First-principles data

Q: What does DFT-PBE give for Ga4PAs3 in Amm2?
A: The distance from phosphorus to the furthest atom in its first coordination sphere is 2.431 Å.

Q: What does RPBE give for PtPdSi2 in P21/m?
A: The density of states within about 0.2 eV of the Fermi energy is 0.268 states/eV per atom.

Task: estimate the DFT-PBEsol result for Nb1 O6 Pb1 Sr2 in Fm-3m, no. 225.
Answer: formation energy from the elements -2.36 eV/atom

Q: What does BLYP give for a sheet of Fe2STe (+2.4% uniaxial strain in its plane, at right angles to a shortest lattice vector) (remark: doubtful)?
A: The calculated bandgap is 0.00 eV.

Task: estimate the DFT-PBEsol result for lead metastannate in P4mm, no. 99 (remark: without LO-TO splitting).
Answer: highest Γ-point phonon frequency 645 1/cm

Q: What does DFT-PBEsol give for cubic niobium carbide?
A: The theoretical density is 7.940 g/cc, the mean nearest-neighbour distance is 2.222 Å, the lattice parameter along the a axis is 4.444 Å and the mean bond length between the C site and its 6 nearest neighbours is 2.222 Å.
Measurements on it find a density of 7.8 g/cm³ (298 K) and a = 4.47 Å (face centered cubic).

Q: What does DFT-PBE give for Li4CS6O in P31m?
A: The formation energy from the elements is -0.45 eV/atom.

Q: What does SevenNet-0 (machine-learned potential) give for MoWN2 in P3m1?
A: The cell volume per atom is 10.3 Å³ per atom.

Task: estimate the DFT-PBEsol result for Au1 In1 O1 in P4/mmm, no. 123 (remark: doubtful: the cell is unstable against strain in DFT).
Answer: elastic stiffness constant C11 90.33 GPa, elastic stiffness constant C12 110.5 GPa, elastic stiffness constant C13 91.69 GPa, elastic stiffness constant C33 119.6 GPa and elastic stiffness constant C44 -7.16 GPa

Q: What does DFT-PBEsol give for Co3 Rh1 in P-6m2, no. 187 (uniaxial strain ε = +1.2% along [0001])?
A: The density of states within about 0.4 eV of the Fermi energy is 1.147 states/eV per atom, the maximum site-projected spin moment is 1.625 μB, the strain energy Es is 1.806 meV per atom and the axial stress under uniaxial loading (tensile positive) is 4.431 GPa.

Q: What does DFT-PBE give for Hf1 O9 Sr3 Zr2 in P4/mmm, no. 123 (remark: doubtful)?
A: The directionally averaged hole effective mass (harmonic mean) is 1.276 m0.

Q: What does DFT (LDA) give for wurtzite AlSb in P63mc (+0.75% biaxial strain in the (0001) plane)?
A: The lattice parameter along the a axis is 4.353 Å, the c is 7.090 Å, the theoretical density is 4.245 g/cc, the mean nearest-neighbour distance is 2.663 Å, the shortest Sb–neighbor distance in the first coordination shell is 2.663 Å and the distance from antimony to the furthest atom in its first coordination sphere is 2.664 Å.
In experiments on unstrained AlSb (F-43m), the density is 4218 kg/m³ (298 K).

Task: estimate the DFT-PBEsol result for CuAu-I ordered Ga0.5In0.5As in P-4m2, no. 115 (-0.5% (001) biaxial strain).
Answer: lattice strain perpendicular to the (001) planes 0.492 %

Task: estimate the DFT-PBEsol result for Co1 Cu1 Ti2 in P4/mmm, no. 123 (uniaxial strain ε = -2% along [100]).
Answer: c 2.993 Å, theoretical density 6.859 g/cc, mean nearest-neighbour distance 2.564 Å, shortest Ti–neighbor distance in the first coordination shell 2.564 Å, distance from titanium to the furthest atom in its first coordination sphere 2.594 Å and average Poisson strain 0.772 %

Q: What does SevenNet-0 (machine-learned potential) give for Al1 Cu1 O1 Se1 in R3m, no. 160 (remark: doubtful: it relaxed to a cell whose proportions differ from the given one's by over 8%)?
A: The arithmetic mean of the Voigt and Reuss shear moduli is 9.94 GPa, the Young's modulus E in the Hill approximation is 28.80 GPa, the elastic stiffness constant C11 is 135.0 GPa, the elastic stiffness constant C12 is 74.93 GPa, the elastic stiffness constant C13 is 74.58 GPa and the elastic stiffness constant C33 is 115.9 GPa.

Task: estimate the MACE-MPA-0 (machine-learned potential) result for ordered ZnSe0.5Te0.5 in P3m1, no. 156.
Answer: arithmetic mean of the Voigt and Reuss shear moduli 21.70 GPa, Young's modulus E in the Hill approximation 56.68 GPa, elastic stiffness constant C11 79.70 GPa, elastic stiffness constant C12 38.82 GPa, elastic stiffness constant C13 26.36 GPa and elastic stiffness constant C33 95.37 GPa

Q: What does DFT-PBEsol give for Li1 Mn1 O4 Sn1 in Pmc2_1, no. 26 (NSP calculation)?
A: The cell volume per atom is 10.5 Å³ per atom.

Task: estimate the SevenNet-0 (machine-learned potential) result for Cd4HgZnS6 in Cm (remark: without LO-TO splitting).
Answer: highest Γ-point phonon frequency 283 1/cm

Q: What does DFT-PBEsol give for N3 Nb1 Ta2 in R32, no. 155 (+1.6% (10-10) biaxial strain)?
A: The strain energy Es is 12.94 meV per atom and the average in-plane normal stress (+ tensile, − compressive) is 11.98 GPa.

Task: estimate the MACE-MPA-0 (machine-learned potential) result for Co1 La2 O6 Zr1 in Fm-3m, no. 225 (remark: not the ground state).
Answer: cell volume per atom 13.3 Å³ per atom

Task: estimate the PBE+D3(BJ) result for ordered ZnS0.5Se0.5 in Pmn2_1, no. 31.
Answer: calculated bandgap 1.58 eV

Q: What does DFT-PBEsol give for Al3 As3 P1 Sb1 in Pm, no. 6?
A: The cell volume per atom is 23.3 Å³ per atom.

Q: What does DFT-PBEsol give for KZnLaH6 in P3m1 (+1.5% shear strain between [0001] and [1-100])?
A: The lowest zone-center optical phonon frequency (negative if imaginary) is 116.6 1/cm and the mean electronic dielectric constant ε∞ is 6.946.

Task: estimate the GFN1-xTB (tight binding) result for willemite-II silicon nitride (applied [001]–[110] shear of +2.25%) (remark: doubtful).
Answer: effective mass of electrons 0.77 m0
Experiment gives Si3N4 (amorphous) an electron mass of 0.5 m_e (film, approximate value).

Task: estimate the DFT-PBEsol result for Sr2NbRuO6 in I4/m.
Answer: density of states within about 0.2 eV of the Fermi energy 0.333 states/eV per atom, near-EF spin polarization -74.78 % and maximum site-projected spin moment 0.575 μB

Q: What does DFT-PBEsol give for ordered NaCl0.8Br0.2 in R-3m, no. 166 (-2.4% (0001) biaxial strain)?
A: The lattice strain perpendicular to the (0001) planes is 2.100 %.

Task: estimate the PET-MAD-S 1.6+D3(BJ) (machine-learned potential) result for Mo1 S1 Te1 in R3m, no. 160 (-1.6% (0001) biaxial strain).
Answer: cell volume per atom 20.5 Å³ per atom

Task: estimate the DFT-PBEsol result for ordered Sc0.6In0.2Al0.2N in Cm, no. 8.
Answer: effective mass of electrons 0.44 m0

Q: What does PBE+D3(BJ) give for Mo1 S4 Ti1 in Pm, no. 6?
A: The cell volume per atom is 17.3 Å³ per atom.

Task: estimate the DFT-PBE result for Ag1 Ta3 W4 in Pm, no. 6 (uniaxial strain ε = -0.5% along [010]).
Answer: cell volume per atom 17.0 Å³ per atom

Task: estimate the DFT (LDA) result for Hf1 N8 Si5 in Pm, no. 6.
Answer: calculated direct gap Eg,dir 2.963 eV

Task: estimate the PBEsol+SOC result for a two-dimensional (2D) nanosheet of ordered Sn0.5Si0.5SSe (remark: doubtful).
Answer: ionization energy 5.66 eV